calcium silver molybdenum chloride (CaAgMoCl6) [P-31c]
functional: r2SCAN+U+rVV10
local magnetic moment on Mo: 2.16 μ_B

calcium plutonium bromide (CaPu2Br6) [C2/m]
functional: r2SCAN+rVV10
depth of the opposite-spin VBM below the overall VBM: 4.08 eV
energy separation between the spin-up and spin-down conduction band minima: 0.74 eV

C9H12N2O3S [P-1]
functional: r2SCAN+rVV10
hole effective mass m_h* at 2° from [010]: 4.3 m0
effective hole mass along a direction tilted 2° from the normal to the b–c plane: 49 m0

thallium vanadium selenide (TlV5Se8) [Cm]
functional: DFT-r2SCAN
11 component of the elastic stiffness tensor in Voigt notation: 93.4 GPa
12 component of the elastic stiffness tensor in Voigt notation: 31.0 GPa
13 component of the elastic stiffness tensor in Voigt notation: 35.9 GPa
22 component of the elastic stiffness tensor in Voigt notation: 120 GPa
23 component of the elastic stiffness tensor in Voigt notation: 36.6 GPa
33 component of the elastic stiffness tensor in Voigt notation: 91.8 GPa

Ca2Au5Ga2 [P4/mmm]
functional: DFT-r2SCAN
interband contribution to ε_2 at 0.5 eV: 73
interband contribution to ε_2 at 0.75 eV: 61
interband contribution to ε_2 at 1 eV: 34
interband contribution to ε_2 at 1.25 eV: 27
interband contribution to ε_2 at 1.5 eV: 21
interband contribution to ε_2 at 2 eV: 13

intermetallic YPd6Au5 [Cmmm]
functional: DFT-r2SCAN
DOS(E_F) (with SOC): 0.27 per eV per atom

PuMn2 [R-3m]
functional: DFT-r2SCAN
absorption cross section per unit volume of a small sphere in water from 400 to 700 nm: 15 μm²/μm³
absorption cross section per unit volume of a small sphere in water from 700 to 1350 nm: 3.7 μm²/μm³

Zr6WRh5 [Immm]
functional: DFT-r2SCAN
real part of the dielectric function at 633 nm: -1.9
optical dielectric constant (imaginary part, 633 nm): 21

C7H4N2O2Se [P21]
functional: r2SCAN+rVV10
46 component of the elastic stiffness tensor in Voigt notation: 0.8 GPa

Sc2Pt2SbAs [Pm]
functional: DFT-r2SCAN
mean atomic volume: 20 Å3/atom

CsBBr3 [Pnnm]
functional: r2SCAN+rVV10 shifted to the HSE06 gap
n_a(589 nm): 1.81
refractive index along the b axis at 589 nm: 1.85
index of refraction along c at a wavelength of 589 nm: 1.88

intermetallic Y2Pd3PtGa4 [P-4m2]
functional: DFT-r2SCAN
mean atoms-in-molecules (AIM) charge on Y: 1.81 e
mean atoms-in-molecules (AIM) charge on Pd: -1.07 e
mean atoms-in-molecules (AIM) charge on Pt: -1.14 e
mean atoms-in-molecules (AIM) charge on Ga: 0.19 e

intermetallic Ni5CuZn6 [Cmmm]
functional: DFT-r2SCAN
real part of the dielectric function at 633 nm: -7.4
optical dielectric constant (imaginary part, 633 nm): 11

radium copper vanadium fluoride (Ra2CuV2F12) [P1]
functional: r2SCAN+U
E_hull: 0.0 meV atom⁻¹
mass per unit volume: 5.83 g/cc
formation energy per atom including spin-orbit coupling: -3.346 eV per atom

C16H6Cl2N4 [P21/c]
functional: DFT-HSE06
computed lowest direct bandgap: 2.30 eV
computed energy gap including spin-orbit interaction: 2.17 eV

intermetallic LaYPd2In4 [Amm2]
functional: DFT-r2SCAN
per-atom electron population of the occupied Pd(4d) states: 9.3
mean energy of the filled palladium 4d states measured from the Fermi level: -3.28 eV
per-atom electron population of the occupied In(5s) states: 1.1
mean energy of the filled indium 5s states measured from the Fermi level: -5.88 eV
per-atom electron population of the occupied In(5p) states: 2.1
mean energy of the filled indium 5p states measured from the Fermi level: -2.61 eV

intermetallic BaPd2Zn3 [Cmcm]
functional: DFT-r2SCAN
mean atoms-in-molecules (AIM) charge on Ba: 1.22 e
mean atoms-in-molecules (AIM) charge on Pd: -0.71 e
mean atoms-in-molecules (AIM) charge on Zn: 0.07 e

tantalum vanadium telluride (TaV3Te8) [R-3m]
functional: r2SCAN+rVV10
modulus of the vanadium nuclear quadrupole coupling e²Qq/h: 4.36 MHz
highest zero-field quadrupole resonance frequency of the V nuclei: 0.894 MHz

MnFeAs [P-62m]
functional: DFT-r2SCAN
relative change in magnetic moment per unit volumetric strain, (dM/M)/(dV/V): 0.92
modulus of hydrostatic compression: 84.4 GPa

silver hafnium fluoride (Ag3HfF8) [Pm-3m]
functional: DFT-r2SCAN
interband contribution to ε_2 at 3 eV: 1.2
interband contribution to ε_2 at 5 eV: 0.22

barium yttrium boride (BaYB12) [P4/mmm]
functional: DFT-r2SCAN
E_f: -0.5 eV per atom

intermetallic Na3Au2Sn4 [C2/m]
functional: DFT-r2SCAN
mean atoms-in-molecules (AIM) charge on Na: 0.83 e
mean atoms-in-molecules (AIM) charge on Au: -0.97 e
mean atoms-in-molecules (AIM) charge on Sn: -0.14 e

intermetallic MgTi [Pmmn]
functional: DFT-r2SCAN
mean Bader basin volume V_Bader of Mg: 11.8 Å^3
mean Bader basin volume V_Bader of Ti: 25.1 Å^3

FrLiN2H4 [P6222]
functional: r2SCAN shifted to the HSE06 gap
static refractive index n(0): 1.73
electronic contribution to the dielectric constant: 2.99
n(589 nm): 1.76
optical anisotropy Δn in the long-wavelength limit: 0.034
birefringence (λ = 589 nm): 0.050
Abbe no.: 26